Simulation summary

[AM05] PdAu14In (Amm2, No. 38), neutral missing gold atom (site 4 of 7), 32-atom supercell, referenced to the pure elements (remark: doubtful: it includes the strain energy of another functional's geometry): formation energy E_f = 1.09 eV